Calculated properties

We ran r2SCAN+rVV10 on a cluster of 3 Re atoms on a MoS2 monolayer (lowest heaped or upright form) and found that its smallest Re-Re separation within the cluster is 2.29 angstrom, its min. distance to a surface sulfur atom is 2.22 angstrom, its total Bader charge of the cluster is 1.09 e, its net spin magnetization of the cluster by Hirshfeld partitioning is 0.6 Bohr magnetons and its binding energy of the cluster to the surface, relative to the free cluster in the same frozen geometry (positive if bound) is 5.14 eV.
We ran r2SCAN+rVV10 on a supported Re cluster (3 atoms) on clean TiO2(110) in the rutile structure (lowest heaped or upright form) (remark: depends on the slab's thickness) and found that its smallest Re-Re separation within the cluster is 2.28 angstrom, its min. distance to a surface oxygen atom is 2.09 angstrom, its total Bader charge of the cluster is 1.23 e, its net spin magnetization of the cluster by Hirshfeld partitioning is 0.8 Bohr magnetons and its binding energy of the cluster to the surface, relative to the free cluster in the same frozen geometry (positive if bound) is 7.69 eV.